Computed values

Q: What does r2SCAN+rVV10 give for Im-3m Cr(110) on P63/mmc RhTe(10-10)?
A: The work of separation W<sub>sep</sub> is 2.66 J m-2, the shortest film–substrate distance is 2.58 Å and the ΔΦ (Cr relative to RhTe) is 0.272 eV.

Task: estimate the r2SCAN+rVV10 result for a hexagonal Na<sub>3</sub>Sb (10-10)/orthorhombic Mg<sub>2</sub>SiO<sub>4</sub> (010) junction.
Answer: work of separation W<sub>sep</sub> 1.15 J m-2, shortest film–substrate distance 2.25 Å and interfacial dipole -0.671 eV

Task: estimate the r2SCAN+rVV10 result for a tetragonal BaNb<sub>7</sub>O<sub>9</sub> (001)/hexagonal InN (11-20) junction.
Answer: shortest film–substrate distance 2.22 Å and interfacial dipole -1.09 eV

Q: What does r2SCAN+rVV10 with HSE06 band edges give for cubic SrTiO<sub>3</sub> (100) on a cubic Si (100) substrate?
A: The valence band discontinuity ΔE<sub>v</sub> (positive if higher in SrTiO<sub>3</sub>) is -2.77 eV and the conduction band discontinuity ΔE<sub>c</sub> (positive if higher in SrTiO<sub>3</sub>) is -0.552 eV.
Experimentally, the interface of Si with SrTiO3 has a conduction band offset of 0 eV (in size, photoemission). Experimentally, the interface of SrTiO3 with Si has a valence band offset of 2.1 eV (Si's edge is the higher).

Task: estimate the r2SCAN+rVV10 result for P6/mmm ZrB2(10-11) on F-43m ZnSe(110).
Answer: shortest film–substrate distance 2.04 Å and interfacial dipole -0.0769 eV

Task: estimate the r2SCAN+rVV10 result for Fm-3m Pt(111) on C2/c Ta2O5(100) (remark: this method failed a lab check: work of separation).
Answer: work of separation W<sub>sep</sub> 1.23 J m-2

Q: What does r²SCAN give for AlGaAs<sub>2</sub> (110) with a NiGa overlayer?
A: The interface energy per unit area is 1.02 J m-2.

Q: What does HSE06 + spin-orbit coupling give for Al0.125Ga0.875N/Al0.9375Ga0.0625N on GaN(0001)?
A: The conduction band discontinuity ΔE<sub>c</sub> (positive if higher in Al<sub>0.9375</sub>Ga<sub>0.0625</sub>N) is 1.09 eV, the calculated E<sub>g</sub>(Al<sub>0.125</sub>Ga<sub>0.875</sub>N) is 3.47 eV and the calculated E<sub>g</sub>(Al<sub>0.9375</sub>Ga<sub>0.0625</sub>N) is 4.93 eV.

Task: estimate the r²SCAN result for VGe [P213].
Answer: shear modulus μ 79 GPa and E 204 GPa

Task: estimate the r2SCAN+rVV10 with HSE06 band edges result for cubic ZnGa<sub>2</sub>O<sub>4</sub> (110) on a monoclinic Pb<sub>2</sub>O<sub>3</sub> (10-1) substrate.
Answer: valence band discontinuity ΔE<sub>v</sub> (positive if higher in ZnGa<sub>2</sub>O<sub>4</sub>) -0.718 eV and conduction band discontinuity ΔE<sub>c</sub> (positive if higher in ZnGa<sub>2</sub>O<sub>4</sub>) 1.71 eV

Task: estimate the r2SCAN+rVV10 result for a cubic Nb<sub>3</sub>Ge (100)/ferroelectric orthorhombic ZrO<sub>2</sub> (100) junction.
Answer: shortest film–substrate distance 2.19 Å and interfacial dipole -0.333 eV

Task: estimate the r2SCAN+rVV10 result for Im-3m Nb(110) on C2/c YNbO4(010) (remark: this method failed a lab check: work of separation).
Answer: work of separation W<sub>sep</sub> 1.88 J m-2